DFT results

PET-MAD (a learned potential) predicts that Si hopping along Si²⁺-O-Si³⁺ at a Si(001)/SiO2 interface, model A (across 20: Si-O-Si 147°) has a formation energy relative to the atom in crystalline Si of 3.12 eV and an energy change in the hop of 0.917 eV.